First-principles data

Si (silicon), Cl_i defect, charge 0, spin 1/2, about C2 symmetry, nucleus: Cl with 2 Si at 2.17 Å, part of the defect, 2.17 Å from the atom with the most spin by DD-PBE0 on HSE06 geometries (remark: the cell is far too small for this state; sensitive to the k-mesh; the isotropic part lacks core polarization) -> isotropic part of the ³⁵Cl hyperfine interaction 38.3 MHz, b(³⁵Cl) (with A∥ = a + 2b) -0.96 MHz